DFT results

CsH2N [Cm], +2% biaxial strain in the (100) plane
functional: DFT (PBEsol)
remark: without LO-TO splitting
highest phonon wavenumber at q = 0 (without LO–TO splitting): 3362 cm⁻¹

orthorhombic BiSc2AlN4 [Pmmm, #47]
functional: hybrid DFT (HSE06)
remark: without LO-TO splitting
highest phonon wavenumber at q = 0 (without LO–TO splitting): 627 cm⁻¹

hexagonal MoN [P6_3/mmc, #194], biaxial ε∥ = -2.4%, (11-20) plane
functional: SevenNet-0 (machine-learned potential)
remark: without LO-TO splitting
highest phonon wavenumber at q = 0 (without LO–TO splitting): 529 cm⁻¹

tetragonal AgHg2BSe4 [I-4, #82]
functional: optPBE-vdW
remark: without LO-TO splitting
highest phonon wavenumber at q = 0 (without LO–TO splitting): 500 cm⁻¹